Simulation summary

Formula & Symmetry & experimental value & Method & Result \\
\hline
orthorhombic BaI2 (barium iodide) & Pnma & BaI2 (C23, Pnma): density 5.15 g/cm³ & PBE & D_calc 4.26 g/cc; cohesive energy 3.34 eV/atom \\
trigonal TlPd3Se5 & P31m & - & r2SCAN & formation energy per atom -0.3 eV/atom \\
triclinic NaCl (sodium chloride) & P-1 & - & r2SCAN & magnetic moment 0.0 μB per atom \\
tetragonal CsAg3O4 & P4/mmm & - & r2SCAN & magnetic moment 0.0 μB per atom \\